First-principles data

The reaction [C5H7O2]* + HfCl4 → Cl* + [C5H7O2]HfCl3* at a full inhibitor layer of acetylacetone (enol) (bound by Hacac + OH* → C5H7O2* + H2O; 3.3 per nm²) on amorphous HfO2 with 6.7 OH per nm² (1.19 nm² cell, gas at 10 Pa) was studied in transition-state theory on optB88-vdW//r2SCAN+rVV10 (remark: not checked against measurements; from a constrained structure, not a true saddle; in the adsorbed product the ligand only bridges to the surface; one patch of a glass that a learned potential made; the product can fall back, so it assumes a further step that takes 1 s; the top may be a constrained point on the way into the layer; with estimated vibrations), where its log10(r$_{net}$ / s⁻¹) per site at 150 °C, competing reactions neglected equals 4.1, its log10(r$_{net}$ / s⁻¹) per site at 250 °C, competing reactions neglected equals 3.4 and its log10(r$_{net}$ / s⁻¹) per site at 350 °C, competing reactions neglected equals 0.7.